Formula, Space group, System, Functional, Remark, Result
InBN2 (110), "I-42d, No. 122", d_slab = 4.8 Å, HSEsol, -, E_vac − E_VBM 5.24 eV
V3Mo (010), "Cmcm, No. 63", d_slab = 4.2 Å, PBEsol, -, electronic density of states near the Fermi level (within about 0.2 eV) 1.666 states/eV per atom
InGa2B2Sb5 (11-20), "R3m, No. 160", d_slab = 6.1 Å, PBEsol, -, specific surface energy 0.32 J/m2
SrH2O2, Pnma, "K substituting for Sr, 1 in 8", optB88-vdW, doubtful: it includes the strain energy of another functional's geometry, substitution energy E_sub 5.14 eV